DFT (r2SCAN) predicts that a (11$\bar{2}$0)-oriented surface of calcium palladium oxide Ca$_{4}$PdO$_{6}$ (space group R$\bar{3}$c) has an IP of 4.3 eV.

DFT (r2SCAN) predicts that the potassium barium oxide K$_{2}$BaO$_{2}$ (space group P$\bar{3}$m1) has a net magnetic moment μ of 0.0 μ_B/atom.

hybrid DFT (HSE06) predicts that Ca$_{7}$Pt$_{24}$GeO$_{48}$ (space group Cmm2) has an atomic volume of 12 Å³ per atom.

DFT (r2SCAN) predicts that the neutral point defect V$_\text{O}$ in chromium rhenium oxide CrRe$_{2}$O$_{8}$ (space group P$\bar{3}$m1) (O-rich) has a formation energy E$_{f}$ of 3.8 eV.

DFT (r2SCAN) gives CdAl$_{4}$Sb$_{4}$Te (space group Cm) (no spin) a theoretical density of 4.54 g/cm3 and a cohesive energy per atom of 3.06 eV atom⁻¹.

DFT-PBEsol gives the (112) surface of HfVGe (space group P4/nmm) an E$_{vac}$ − E$_{F}$ of 4.0 eV.

DFT (r2SCAN) predicts that Ba3GeO4 (space group Pmn21) has an atomic volume of 20 Å³ per atom.

r²SCAN+rVV10 gives GdAg3Br6 (space group C2) (remark: the magnetic order is undecided) a largest atomic magnetic moment of 6.96 μ_B, a saturation magnetisation μ_0M_s of 0.29 T and an energy of the lowest non-ferromagnetic order relative to the ferromagnetic state of 0.0 meV per magnetic atom.

DFT-PBEsol gives NiAs-type PtSn (space group P6$_{3}$/mmc) a bulk modulus of 148 GPa.

a hydrogen-like model (on r²SCAN+rVV10's band mass) gives Ge on Sb's site in In4Sb3As (space group P-43m) (remark: a hydrogen-like estimate) a defect acceptor level above the valence band edge of 0.02 eV and a distance of the deepest charge transition level from the closer band edge of 0.02 eV.

DFT (r2SCAN) gives a pyrochlore Y$_{2}$Mn$_{2}$O$_{7}$(331) slab (remark: may be polar) a surface energy of 1.5 J/m2.

DFT (r2SCAN) predicts that Cs3PrSb2O6 (space group P-3m1, no. 164) has a bulk modulus of 36 GPa.

HSE06+D3 predicts that Li2SrGeTe4 (space group I-42m) has a net magnetic moment μ of 0.0 μ_B/atom.

DFT (r2SCAN) gives an intermetallic Sr$_{3}$Au$_{4}$Al$_{4}$(211) slab (space group I$\bar{4}$3m) a surface energy of 0.9 J/m2.

r²SCAN+rVV10 gives a SbPO$_{2}$F$_{6}$(103) slab (space group P$\bar{1}$) a surface energy of 0.1 J/m2.

hybrid DFT (HSE06) predicts that the gallium aluminum oxide Ga$_{2}$Al$_{4}$O$_{9}$ (space group P$\bar{3}$c1) has a calculated lowest direct bandgap of 6.65 eV and a calculated band gap with SOC of 6.60 eV.